Computed values

Crystal  Case  Method  Remark  Shortest P–Ni interatomic distance [Å]  Shortest P–Al interatomic distance [Å]  P solute Bader net charge [e]  Increase in normal expansion over the pure, solute-free grain boundary [Å]
P substituting for Ni at the Σ7 (321)[-111] symmetric tilt grain boundary in CsCl-type NiAl  3.26 solute atoms per nm²  r²SCAN  the solute changed the boundary's structure  2.23  2.45  -1.46  0.29